Computed values

Calculations on Mg,W-codoped polar orthorhombic HfO2 (Pca2₁) with 3.12% Mg and 3.12% W on the cation sites (fully relaxed, one Hf30MgWO64 special quasirandom structure (SQS), single-domain, x_1 along the long axis and x_3 along P, with P referenced to fluorite) with HSE (remark: not checked against measurements) yield a stiffness coefficient C44 of 94 GPa, a stiffness coefficient C55 of 83 GPa and a stiffness coefficient C66 of 126 GPa.
Calculations on S at the N position adjacent to O at the N position in c-BN (Cs-symmetric defect, net charge 0) with r²SCAN yield a mean O–B distance (defect O to 2 B neighbours) of 1.459 Å and a net μ_spin of 0 μ_B.
With PBEsol ΔSCF on r2SCAN geometries, we obtain for an O atom (bonded to 1 Al at 1.78 Å, 1 Hf at 2.10 Å and 1 Zr at 2.22 Å; bonded to the added Al; 3.7 Å into the orthorhombic Hf0.5Zr0.5O2 from the electrode's outer plane that the polarization points away from) at Al on Zr's site (3.1 Å into the orthorhombic Hf0.5Zr0.5O2 from the electrode's outer plane that the polarization points away from) in a stack of TiN(111)/o-Hf0.5Zr0.5O2/TiN(111) capacitor with 5.6 excess O atoms/nm² (remark: atoms' shifts narrowly missed their lab check; one small model of the interface; the oxide has a head-to-head domain wall; the shift's zero is unsure by a few tenths of an eV) an O 1s core-level shift from the average 3–5.5 Å-from-metal line of undefected orthorhombic Hf0.5Zr0.5O2 of -0.37 eV, an initial-state part of the O 1s shift (relative to the mean line 3 to 5.5 Å from the metal in the orthorhombic Hf0.5Zr0.5O2 without the defect) of -0.68 eV and a final-state (screening) part of the O 1s shift (relative to the mean line 3 to 5.5 Å from the metal in the orthorhombic Hf0.5Zr0.5O2 without the defect) of 0.31 eV.
Calculations on the (375) surface plane of nickel silicide (NiSi2) (structure: fluorite (C1), reconstruction: none, vicinal to: (111), terrace termination: full Si-Ni-Si layer, edge termination: third lowest in PBEsol energy at mid-range μ, least coordinated atom: Ni (CN 4), Si deficiency relative to bulk and terraces: 1 per period) with LDA on rescaled PBEsol geometries (remark: not checked against measurements) yield a workfunction of 4.75 eV.
With r²SCAN, we obtain for AlSb:Te (F-43m, N_Te = 2.7×10²⁰ cm⁻³, 1.56% of Sb sites) (ordered doping with neutral centers, lattice parameters constrained to undoped r2SCAN+rVV10 values, excluding spin-orbit coupling) (remark: the same calculation in HSE06 missed its lab check) a rigid-band electron optical effective mass of the undoped host at equal carrier density of 0.390 m0 and an unscreened ħω_p (undoped host, rigid bands, same electron concentration) of 0.972 eV.
With r²SCAN, we obtain for an O atom (bonded to 4 In; 2.62 Å from the defect) at an O vacancy holding one H (charge +1; as H on metal; the missing O was bonded to 4 In; nearest metals In at 2.0 Å, In at 2.3 Å, In at 2.4 Å, In at 2.5 Å and In at 3.3 Å) in amorphous In-Ga oxide (In:Ga = 2:1) (remark: such values missed their lab check; a learned potential made the glass; includes a lasting rearrangement of the glass) a ¹⁷O C_Q of 1.92 MHz and an EFG tensor asymmetry of 0.60.
Calculations on the solution-phase process Si(OH)3(N(CH3)(SiH3)) + H2O → SiH3(NHCH3) + Si(OH)4 (solvent: water) (in pure water, 1 M undissociated molecules, continuum solvation only) with PBE0-D3(BJ)/SMD//B3LYP-D4 (remark: checked against only a few measurements) yield a Gibbs free energy change for the reaction at 25 °C of -43.2 kJ mol⁻¹.
With r²SCAN, we obtain for the 11 O atoms (those within 4 Å of the defect) at interstitial H (charge -1; as H on metal; nearest metals Ga at 1.6 Å, In at 2.3 Å, In at 3.0 Å, Ga at 3.4 Å and In at 3.5 Å) in amorphous InGaO_x (In/Ga = 3/1) (remark: not checked against measurements; a learned potential made the glass; usually not the lowest form at this charge; includes a lasting rearrangement of the glass; without the cell's charged background, about 0.2 eV higher per unit of positive charge) a mean O 1s ΔBE (initial state, same atoms, defective minus defect-free) of -0.12 eV.